Calculated properties

With HSE06-D3(BJ)//r2SCAN+rVV10 with a ωB97M-V cluster correction, we obtain for the etch step (*O)2SiF2 + HF(g) → (*O)SiF3 + *OH (HF breaking the Si-O back bond; once the site has reacted with 1 HF) on low-cristobalite SiO2(101) surface with 4.9 F per 100 Å² (periodic slab with a lateral area of 1.63 nm²) (remark: not checked against measurements) an adsorption energy ΔE_ads of the unreacted species (more negative = more strongly bound) of -0.16 eV and a ΔE (separated reactants → product) of -0.16 eV.

With HSE06-D3(BJ)//r2SCAN+rVV10, we obtain for the etch step (*Si)SiF3 + HF(g) → *SiH + SiF4(g) (HF breaking the last Si-Si back bond; once the site has reacted with 2 HF) on Si(110), with one H on each top Si atom (1.25 nm² cell) (remark: not checked against measurements) an adsorption energy ΔE_ads of the unreacted species (more negative = more strongly bound) of -0.18 eV.

With HSE06-D3(BJ)//r2SCAN+rVV10, we obtain for the reaction GeH4(g) → GeH3* + H* (dissociative adsorption) at the two atoms of one dimer (bare Ge and bare Ge) on otherwise hydrogen-covered silicon (001)-(2×1) surface (2.36 nm² slab cell) (remark: not checked against measurements) an E_ads of the unreacted molecule (negative = bound) of -0.43 eV and a reaction energy ΔE, separated reactants → product of -2.05 eV.